Computed values

crystal	case	functional	remark	result
C dangling bond (backed by three Si, a C adatom over a second-layer C) with N in place of the C near the interface of SiO2 on the polar faces of 4H-SiC	0.4 Å deep in amorphous SiO$_{2}$ measured from interface 1, SiO$_{2}$ on the (0001) Si face of 4H-SiC	hybrid DFT (HSE06)	one site in one model	total spin magnetization in charge state -1 1 μB; d$_{min}$ of the N atom (bond to Si, q = -1) 1.782 Å; net atomic charge on the N atom from IAO population analysis, charge state -1 -1.05 e; peak single-atom spin from Hirshfeld population analysis, on Si, in the -1 charge state 0.55 μB
W (110), bare	HfCl4 adsorbed on a full inhibitor layer of thiophene (bound by thiophene → C4H4S*; 2.7 per nm²), less one molecule per cell,, 1.48 nm² periodic slab model	r2SCAN+rVV10	not checked against measurements	E$_{ads}$ of the molecule (negative = bound) -2.65 eV
aqueous oxidation of the Si-B bond of Si(OH)3-BH3⁻ (a cluster model of boron-doped silicon) by H2O2	microsolvated by 3 additional waters, 1 mol/L etchant, concerted oxidation	ωB97M-V/C-PCM//B3LYP-D4	this method missed its lab check	free energy of the pre-reaction complex with respect to the isolated reactants at 25 °C 9.5 kJ/mol; relative Gibbs energy of the post-reaction complex (25 °C, separated reactants as zero) -485.6 kJ/mol
protolytic equilibrium [BF$_{2}$(OH)(H$_{2}$O)] ⇌ [BF$_{2}$(OH)$_{2}$]⁻ + H⁺ in aqueous medium	-	ωB97M-V/SMD//B3LYP-D4 with 12 explicit outer waters	this method missed its lab check; the method's mean absolute error on like measurements is 1.6 log units	acid ionization constant (pK_a) at 25 °C 2.4; standard free energy of reaction (ΔG°_r, 25 °C) 13.9 kJ/mol